HSE06 predicts that F(O) (site 2 of 2) in rhombohedral Zr2BiLiO6 (R3, No. 146) (16.7% F) has a theoretical largest eigenvalue gap in the neighborhood of the Fermi level of 2.584 eV and a theoretical energy gap between occupied and unoccupied states of 0.000 eV.
HSE06 gives a neutral Y-on-Hf antisite in MgY2HfO6 (R3) (40-atom cell) a theoretical largest eigenvalue gap in the neighborhood of the Fermi level of 5.834 eV, a theoretical energy gap between occupied and unoccupied states of 0.341 eV, a net μ_spin per cell of 1 Bohr magnetons and a largest single-site spin moment (m_max) of 0.235 Bohr magnetons.
r²SCAN predicts that Cs3GeF7 (P4/mbm) has a theoretical largest eigenvalue gap in the neighborhood of the Fermi level of 5.662 eV and a theoretical energy gap between occupied and unoccupied states of 5.662 eV.
r2SCAN0 gives β-SO3 a theoretical largest eigenvalue gap in the neighborhood of the Fermi level of 8.983 eV and a theoretical energy gap between occupied and unoccupied states of 8.983 eV.
HSE06 gives S substituting for P in chalcopyrite MgSiP2 (I-42d) (1 in 20) a theoretical largest eigenvalue gap in the neighborhood of the Fermi level of 1.971 eV and a theoretical energy gap between occupied and unoccupied states of 0.000 eV. When undoped MgSiP2 (chalcopyrite, I-42d) is measured, the band gap is 2.03 eV (298 K, pseudodirect, E perpendicular to c, photoconductivity).
LDA predicts that 2H-SnS2 (P-3m1, No. 164) has a theoretical largest eigenvalue gap in the neighborhood of the Fermi level of 1.005 eV and a theoretical energy gap between occupied and unoccupied states of 1.005 eV. Experimentally, SnS2 (P-3m1) has a band gap of 2.3 eV (hexagonal).
DD-r2SCANH predicts that V(I)[0] in hexagonal Rb3OI (P63/mmc, No. 194) (30-atom cell) has a theoretical largest eigenvalue gap in the neighborhood of the Fermi level of 1.348 eV, a theoretical energy gap between occupied and unoccupied states of 1.319 eV, a net μ_spin per cell of 1 Bohr magnetons and a largest single-site spin moment (m_max) of 0.006 Bohr magnetons.
B3LYP gives trigonal Sn3S2Se4 (P-3m1, No. 164) a theoretical largest eigenvalue gap in the neighborhood of the Fermi level of 1.656 eV and a theoretical energy gap between occupied and unoccupied states of 1.656 eV.
vdW-DF3-opt1 gives Se substituting for O (site 1 of 2) in CdTlN3O6 (R3) (4.17% Se) a theoretical largest eigenvalue gap in the neighborhood of the Fermi level of 1.309 eV and a theoretical energy gap between occupied and unoccupied states of 1.309 eV.
r²SCAN gives As substituting for N (site 1 of 8) in In2Ga3Al3N8 (R3m) (3.12% As) a theoretical largest eigenvalue gap in the neighborhood of the Fermi level of 0.605 eV and a theoretical energy gap between occupied and unoccupied states of 0.605 eV.
r2SCAN+rVV10 gives As substituting for S (site 5 of 5) in Mg2Cd2ZnS5 (Imm2) (1 in 15) a theoretical largest eigenvalue gap in the neighborhood of the Fermi level of 1.325 eV and a theoretical energy gap between occupied and unoccupied states of 0.452 eV.
HSE06 gives Mg(In)[0] (site 1 of 2) in monoclinic SnIn2Mg3O8 (Cm, No. 8) (28-atom cell) a theoretical largest eigenvalue gap in the neighborhood of the Fermi level of 2.568 eV, a theoretical energy gap between occupied and unoccupied states of 0.000 eV, a net μ_spin per cell of 1 Bohr magnetons and a largest single-site spin moment (m_max) of 0.273 Bohr magnetons.